First-principles data

1. gaseous Y(NH2)(NMe2)2⁻, doublet, anion of: amidobis(dimethylamido)yttrium: ωB97X-D3(BJ) charge on the Y atom from Hirshfeld population analysis (HPA) 0.20 e, Hirshfeld partial charge on the amido ligand -0.37 e, Hirshfeld charge on each NMe2 ligand -0.41 e, Hirshfeld ρs(Y) 0.87, Hirshfeld spin population on the NH2 ligand 0.03, Hirshfeld spin population ρs of each NMe₂ ligand 0.05